{"formula": "unsupported (011) nanosheet comprising 8 cationic layers of orthorhombic Pca21-Hf₀.₅Zr₀.₅O₂", "case": "polar axis along c, alternating Hf and Zr planes, clean surfaces", "xc": "one-shot HSE06 on r2SCAN+rVV10 orbitals and geometries", "remark": "not checked against measurements; it may have no barrier to the lower form; only metastable; the k-mesh can miss a band edge", "EA (bulk band edge, positive polar face) [eV]": 0.33, "χ (bulk CBM, P⁻ surface) [eV]": 2.07}